formula; case; theory; remark; ionization potential (IP) [eV]
molybdenum ditelluride; nanosheet, ε_xx = +4.8%, other strain components zero, x ∥ shortest lattice vector; DFT (PBEsol); -; 5.04
lead(II) telluride; nanosheet; DFT (PBEsol); -; 4.48
ordered In0.5Ga0.5S; nanosheet, isotropic in-plane strain of -0.5%; RPBE; doubtful; 6.32
chromium oxybromide; nanosheet, isotropic in-plane strain of -1.5%; PBE+U; -; 6.08